Task: estimate the DFT-r2SCAN result for the CuPt-ordered Al$_{0.5}$Ga$_{0.5}$As(11$\bar{2}$0) surface (No. 160) (film thickness 8.0 Å).
Answer: electron affinity 4.11 eV

Task: estimate the BLYP result for hcp palladium.
Answer: density of states within about 0.2 eV of the Fermi level 2.495 states/eV per atom and mean Fermi velocity 2.021 10⁵ m/s